Computed values

formula, space group, case, theory, remark, result, expt.
monoclinic ordered In0.4Al0.6Sb0.2As0.8, Cm, -, DFT (PBE), without LO-TO splitting, highest zone-center phonon frequency 341 cm⁻¹, -
beta-trisilicon tetranitride, -, -1.5% uniaxial strain along [0001], DFT-LDA, -, hole mass (harmonic mean over directions) 0.999 m_e, -
cubic AlSb (aluminium antimonide), F-43m, +3% biaxial strain in the (001) plane, HSE06@PBE, -, calculated smallest direct gap 1.669 eV, unstrained AlSb (F-43m): smallest direct gap = 2.2 eV (Gamma-point gap)
W3AlC2, P63/mmc, -2.4% uniaxial strain along [0001], PET-OMAD-S (machine-learned potential), -, volume 12.1 Å³ per atom, -
orthorhombic AgIrMoNb, Pmm2, on the lattice of WMoIrAg, DFT-LDA, -, mean distance to the nearest neighbour 2.735 Å; mean distance from the Nb site to its 12 nearest neighbours 2.764 Å, -
tetragonal Hf2TiC2N, I4mm, -, MACE-MPA-0 (machine-learned potential), -, elastic constant C44 173.9 GPa; Poisson's ratio (Hill average) 0.216; longitudinal speed of sound in a polycrystal 7.080 km/s; transverse speed of sound in a polycrystal 4.262 km/s; elastic Debye temperature 620.9 K, -
WMo3SSe7, -, "sheet, -1% biaxial strain in its plane", HSE06@PBE, -, calculated smallest direct gap 2.067 eV, -
tetragonal perovskite strontium tin oxide, -, -, r2SCAN meta-GGA, doubtful, hole mass (harmonic mean over directions) 1.931 m_e, -
orthorhombic Sc2Se3 (scandium sesquiselenide), Pnma, -, r2SCAN meta-GGA, -, calculated smallest direct gap 0.506 eV, Sc2Se3 (Fddd): band gap = 2.13 eV
LaIr3Ge2, P6/mmm, -, DFT (PBEsol), -, formation energy -0.66 eV per atom, -
ScMn6GaGe5, P-6m2, -, DFT (PBE), -, "calculated gap between filled and empty bands at the mesh's k-points, which can be wider than the band gap (0 if under 0.1 eV) 0.00 eV", -
high quartz (silicon dioxide), -, -1% uniaxial strain along [0001], PET-OMAD-S (machine-learned potential), -, "energy relative to the unstrained cell 0.409 meV/atom; uniaxial stress, positive in tension -0.941 GPa", -
hexagonal FeS (ferrous sulfide), P6_3/mmc, -, DFT-LDA, -, density of states within about 0.2 eV of the Fermi level 0.965 states/eV per atom; mean Fermi velocity 2.769 10⁵ m/s, -
GeSi2O6, C222, -, MACE-MPA-0 (machine-learned potential), -, formation energy -2.55 eV per atom, -
trigonal Ti2HfCa3O9, P-3m1, on the lattice of Sr3HfTi2O9, mBJ, -, hole mass (harmonic mean over directions) 1.540 m_e, -
rhombohedral ordered LiTa0.5Nb0.5O3, R3, +1.6% biaxial strain in the (0001) plane, DFT (PBEsol), -, "hole mass (harmonic mean over directions) 2.164 m_e; energy relative to the unstrained cell 3.407 meV/atom; mean in-plane stress, positive in tension 3.416 GPa", -
orthorhombic PbBaPI, Pmm2, -, HSE06 hybrid DFT, -, calculated band gap 0.46 eV, -
orthorhombic SbSBr (antimony sulfide bromide), Pnma, +0.75% biaxial strain in the (001) plane, PBE+D3(BJ), -, lowest optical phonon at the zone centre (negative if imaginary) 28.24 cm⁻¹; mean electronic relative permittivity 8.708; long-wavelength refractive index (mean over directions) 2.951, -
hexagonal Ba3Si, P6_3/mcm, -, optB88-vdW, doubtful: it includes the strain energy of another functional's geometry, formation energy -0.09 eV per atom, -
orthorhombic NiPtCoFe, Pmmm, -1% biaxial strain in the (001) plane, DFT (PBE), -, "density of states within about 0.2 eV of the Fermi level 0.680 states/eV per atom; spin polarisation near the Fermi level -45.38 %; largest spin moment on one atom 2.893 μB; energy relative to the unstrained cell 2.580 meV/atom; mean in-plane stress, positive in tension -3.269 GPa", -
tetragonal Ti2BiKO6, P4/mmm, at 2.5 GPa, r2SCAN meta-GGA, doubtful, hole mass (harmonic mean over directions) 1.518 m_e, -
trigonal Zn2HgSeTe2, P3m1, +4.5% biaxial strain in the (10-10) plane, PET-OMAD-S (machine-learned potential), -, lowest optical phonon at the zone centre (negative if imaginary) 28.68 cm⁻¹, -
monoclinic Hg4GeS6, Cc, -0.75% biaxial strain in the (001) plane, DFT (PBE), -, longest distance from Ge to its first shell of neighbours 2.248 Å; strain normal to the (001) plane 0.589 %, -
Ni2NH, P-4m2, at 16 GPa, DFT (PBE), -, volume 7.8 Å³ per atom, -